Calculated properties

Compound & Symmetry & Case & Method & Remark & Result \\
\hline
Ca$_2$MgWO$_6$(10-1) slab & P2$_1$/c, No. 14 & terminated by O over O & DFT-r2SCAN & - & outer atoms move out from slab middle (O) -0.05 Å \\
rutile GeO$_2$ & - & diffusion of interstitial F, singly positive & CCSD(T) embedded in RPA+ & this method missed its lab check & migration barrier (along [1 -1 0]) 1.85 eV \\
CdTe & F-43m & Li migration by the vacancy mechanism, zinc-blende, on Cd's site, paired with a vacancy of Cd, charge -3 & DFT-r2SCAN & The guest and the vacancy have formal charges of one sign, so they may repel, and be kept together only by the definition & migration barrier (in all three dimensions) 0.91 eV; top of the highest hop in which the guest moves 0.53 eV \\
β-AgVO3 & Cm & interstitial V & r²SCAN with HSE06 band edges & - & transition level above valence band (+2/+1) 1.58 eV; transition level below conduction band (+2/+1) 1.27 eV; transition level above valence band (+1/0) 2.02 eV; transition level below conduction band (+1/0) 0.84 eV \\
Cu$_2$MgSnS$_4$ & I-42m, No. 121 & Sb on the Sn site & r²SCAN with HSE06 band edges & - & unpaired electrons (charge +1) 0.00; unpaired electrons (charge 0) 1; unpaired electrons (charge -1) 0.00 \\
aragonite CaCO$_3$ & Pnma, No. 62 & O vacancy defect, site 8d at 0.09 0.03 0.82 & r²SCAN with HSE06 band edges & - & transition level above valence band (+2/+1) 1.78 eV; transition level below conduction band (+2/+1) 4.44 eV; transition level above valence band (+1/0) 2.47 eV; transition level below conduction band (+1/0) 3.75 eV; transition level above valence band (0/-1) 4.94 eV; transition level below conduction band (0/-1) 1.27 eV \\
Cu$_2$InAlTe$_4$ & I-42m, No. 121 & Cu vacancy defect & DD-RSH-CAM & - & transition level above valence band (0/-1) 0.05 eV; transition level below conduction band (0/-1) 1.43 eV \\
LaBiCu$_2$O$_2$S$_2$ & P4mm, No. 99 & S vacancy defect, site 1a at 0 0 0.51 & r²SCAN with HSE06 band edges & further charges may be stable & transition level above valence band (+2/0) 0.76 eV; transition level below conduction band (+2/0) 0.66 eV \\
Cd$_2$ZnTe$_2$Se & Cmc2$_1$, No. 36 & F on the Te site & r²SCAN+rVV10 with HSE06 band edges & - & transition level above valence band (+1/-1) 1.17 eV; transition level below conduction band (+1/-1) 0.58 eV \\
normal spinel Mg$_2$TiO$_4$ & - & Al on the Mg site, in the growth that favours it most & r²SCAN with HSE06 band edges & further charges may be stable & formation energy with Fermi level at valence band top (charge +1) -4.01 eV; formation energy with Fermi level at valence band top (charge 0) 1.32 eV \\
Ba$_2$YGaTe$_5$ & Cmc2$_1$, No. 36 & small electron polaron & r²SCAN+rVV10 & no self-trapped carrier was found & trapping energy 0.00 eV \\
Pb2SmAl3O8 & Pn-3m & Tl on Pb's site & r²SCAN with HSE06 band edges & further charges may be stable; The perfect crystal gains by a distortion that a defect or a carrier set off in another calculation, so it is probably unstable at 0 K, and these numbers are for the undistorted form; 4f levels left out & transition level above valence band (+1/-1) 1.27 eV; transition level below conduction band (+1/-1) 2.80 eV \\
Tm$_2$Pt(001) slab & Pnma, No. 62 & terminated by Tm over Pt & DFT-r2SCAN & - & work function 2.91 eV \\
ScAgAu$_3$(001) slab & Cm, No. 8 & terminated by Au over Au and Sc & DFT-r2SCAN & - & work function 4.77 eV \\
AlSiSe$_3$ & P-31m, No. 162 & Al vacancy defect & r²SCAN+rVV10 with HSE06 band edges & further charges may be stable & unpaired electrons (charge 0) 3; unpaired electrons (charge -2) 1; unpaired electrons (charge -3) 0.00 \\
Sr4Pt & Cmce & - & r²SCAN+rVV10 & - & computed band gap with spin-orbit coupling 0.00 eV \\
P & R-3m, No. 166 & - & DFT-HSE06 & - & computed layer band gap 2.70 eV \\
Hg$_2$CdS$_3$(110) slab & Cmc2$_1$, No. 36 & terminated by HgCdS$_2$ over HgCdS$_2$, from the bulk band edges & r²SCAN+rVV10 & - & ionization potential 5.77 eV \\
CsSbSe$_2$(100) slab & P2$_1$/c, No. 14 & terminated by CsSe over Se & r²SCAN+rVV10 & - & tensile surface stress averaged over directions 0.3 N/m \\
4H-SiC & - & interstitial F adjacent to interstitial F & DFT-HSE06 & the host may rearrange around F_i–F_i(+2) & transition level above valence band (+2/0) 0.78 eV; transition level below conduction band (+2/0) 2.36 eV \\
LaMg$_2$NbN$_4$ & Pmn2$_1$, No. 31 & Co on the Mg site, in the growth that favours it most & r²SCAN with HSE06 band edges & - & formation energy with Fermi level at valence band top (charge +3) -0.31 eV; formation energy with Fermi level at valence band top (charge +2) -0.32 eV; formation energy with Fermi level at valence band top (charge +1) 0.35 eV; formation energy with Fermi level at valence band top (charge 0) 1.62 eV; formation energy with Fermi level at valence band top (charge -1) 4.25 eV; formation energy with Fermi level at valence band top (charge -2) 7.77 eV \\
zinc-blende ZnSe & - & diffusion of interstitial W, singly positive, unpaired electrons: 1 & DFT-r2SCAN & The search reached its limit of time before it had tried every likely hop, so a lower path is likelier than usual; If the spin changes on the way, to 3 unpaired electrons, the barrier in r2SCAN could be as low as 0.72 eV & migration barrier (in all three dimensions) 1.14 eV \\
VS & Cmcm & (021) surface, ending in half a plane of S over half a plane of V, half a plane of S and V, from the bulk band edges & DFT-r2SCAN & - & ionization potential 4.93 eV \\
beta-Ga2O3 & C2/m & S on O's site next to Zn on Ga's site & DFT-HSE06 & - & binding energy (positive if they attract) (S_O(+2) + Zn_Ga(-1) → S_O–Zn_Ga(+1)) 1.09 eV; binding energy (positive if they attract) (S_O(0) + Zn_Ga(-1) → S_O–Zn_Ga(-1)) 0.26 eV \\